MgCd4S5 (I-4m2) / PBEsol / V/N 24 Å3/atom